First-principles data

Within CCSD(T)-corrected RPA+rSE//r2SCAN+rVV10, H2O on Si(111) whose top Si atoms each carry one OH (intact molecule, surface coverage 0.87 nm^-2) (remark: not checked against measurements; an idealized termination) is found to have an adsorption energy (negative if bound) of -0.73 eV.
SiMe3(NEt2) adsorbed on amorphous SiO2 with 2.1 OSiMe3 and 2.1 OH per nm² (intact molecule, surface coverage 0.69 nm^-2) was studied in RPBE-D3//r2SCAN+rVV10 (remark: not checked against measurements; one small patch, and a learned potential made the glass; the surface is metastable, as it has a lower form), where its adsorption energy (negative if bound) equals -0.70 eV.
SiMe3(NMe2) adsorbed on chlorinated monoclinic HfO2(-111), with 2.3 terminal Cl and 6.9 bridging Cl per nm² (coverage 0.76 per nm², intact) was studied in RPBE-D3//r2SCAN+rVV10 (remark: not checked against measurements), where its adsorption energy (negative if bound) equals -0.51 eV.
HfF4 adsorbed on OH-terminated amorphous Al2O3 (7.2 OH nm⁻²) (intact molecule, surface coverage 0.90 nm^-2) was studied in HSE06-D3//r2SCAN+rVV10 (remark: not checked against measurements; one small patch, and a learned potential made the glass; the surface is metastable, as it has a lower form; a bond of the surface opens), where its adsorption energy (negative if bound) equals -2.82 eV.